Computed values

An indium monovacancy (VIn) in bixbyite In2O3 (charge +1, spin 1, on the In site with 6 O at a mean 2.19 Å, about C1 symmetry, nucleus: O with 3 In at 2.17 to 2.29 Å, with the most spin) was studied in r2SCAN on HSE06 geometries (remark: a lower, rearranged state exists; the state is in doubt; in a test radical the isotropic part was over 25% off the all-electron value), where its isotropic ¹⁷O hyperfine constant A_iso equals -43.8 MHz and its ¹⁷O anisotropic hfi parameter (A∥ − a)/2 equals -56.3 MHz. A surface N atom (bonded to H and Si, and to Hf of the adsorbate; 0.8 Å below the adsorbate-free surface's top heavy atom) beside the adsorbed product of the step N-H* + Hf(NMe2)4 → N-Hf(NMe2)3* + HNMe2 on a-Si3N4 with 4.3 NH2/nm² and 4.3 NH/nm² (surface concentration Γ = 0.86 nm⁻²) was studied in PBEsol ΔSCF on r2SCAN+rVV10 geometries (remark: its lab check passed, but had no case like this; one small patch, and a learned potential made the glass; the surface is metastable, as it has a lower form; the product may have lower forms), where its binding energy Eb of the nitrogen 1s level with respect to the vacuum level of the surface without adsorbates (calibrated to one measured line) equals 401.21 eV and its ΔEB(N 1s) relative to the substrate line equals 0.04 eV. the I-transfer step from adsorbed SiHI2 to the Mo(321) surface, SiHI2* → SiHI* + I* was studied in harmonic transition-state theory on rev-vdW-DF2 (remark: this method missed its lab check on barriers; no saddle, as the path falls straight to the products; a reactant or product has no intact minimum; further bonds break past the saddle), where its lg(k_rev/s⁻¹) at 300 °C, site-normalised, unit coverages equals 13.1. An H atom (neighbours Zn at 1.64 Å (which has 2 O), In at 1.89 Å (5 O); nearest O at 2.50 and 2.60 Å; H at 2.25 Å) at an O vacancy holding two H (charge 0; as two H on metals; the missing O was bonded to 1 In, 1 Ga and 1 Zn; nearest metals Zn at 1.5 Å, Ga at 2.0 Å, In at 2.2 Å, Ga at 2.8 Å and Zn at 3.7 Å) in amorphous mixed oxide of indium, gallium and zinc in the atomic proportions 2:1:1 was studied in r2SCAN meta-GGA (remark: such values missed their lab check, which had only other elements; a learned potential made the glass), where its ²H quadrupole coupling C_Q (eQV_zz/h) equals 0.047 MHz and its EFG asymmetry parameter η equals 0.70. F on C's site next to interstitial N in 4H-SiC (P63mc) (4H polytype, charge +1, spin 1/2, on the hexagonal site of C, about Cs symmetry, nucleus: Si with 3 C at 1.85 to 1.89 Å and 1 N at 1.86 Å, 1.86 Å from the atom with the most spin, mean of 2 alike) was studied in HSE06 hybrid DFT (remark: a lower, rearranged state exists; the isotropic part lacks core polarization), where its ²⁹Si A-tensor principal component of least magnitude equals 1.69 MHz, its intermediate-magnitude principal value of the ²⁹Si hyperfine tensor equals 3.09 MHz and its ²⁹Si A-tensor eigenvalue of greatest magnitude equals 4.25 MHz. Within PBE0-D3(BJ)//ωB97X-D3(BJ), the gas-phase dissociative ionization e⁻ + LaH(vinyl)2 → La(vinyl)2 + H⁺ + 2 e⁻ (remark: not checked against measurements) is found to have a 0 K thermochemical threshold energy of 16.48 eV. Within ωB97M-V//ωB97X-D3(BJ), the gas-phase reaction TiCl4 + cyclo[CH2SiH2CH2SiH2] → Ti(CH2SiH2CH2SiH2Cl)Cl3 (second reactant: a molecular model of a carbosilane ring of two Si; surface modeled: a low-k organosilicate) (remark: not checked against measurements) is found to have an enthalpy of reaction at 298 K of -51.3 kJ/mol, a reaction Gibbs energy ΔrG at 100 °C and 1 bar of 2.7 kJ/mol, a reaction Gibbs energy ΔrG at 200 °C and 1 bar of 18.4 kJ/mol, a reaction Gibbs energy ΔrG at 300 °C and 1 bar of 34.2 kJ/mol and a reaction Gibbs energy ΔrG at 400 °C and 1 bar of 49.9 kJ/mol. Within HSE06 on r2SCAN geometries, a Zn atom (bonded to 4 O and 1 H; to 4 O without the defect; 1.79 Å from the defect) at interstitial H (charge -1; as H on metal; nearest metals Zn at 1.6 Å, Zn at 1.8 Å, In at 2.7 Å, Zn at 3.2 Å and Zn at 3.6 Å) in amorphous phase of InGaZnO4 (270 K/ps quench) (remark: such values missed their lab check; a learned potential made the glass; the structure isn't a minimum in HSE06; usually not the lowest form at this charge) is found to have a C_Q (e²qQ/h) of ⁶⁷Zn of 17.9 MHz.